Calculated properties

r2SCAN predicts that orthorhombic LiRh2O4 (Pmn21, #31) has a shear modulus of 69 GPa and a Young's modulus of 182 GPa. r2SCAN+rVV10 predicts that monoclinic InSb2Se3S3 (P2/m, #10) has a shear modulus of 17 GPa and a Young's modulus of 43 GPa.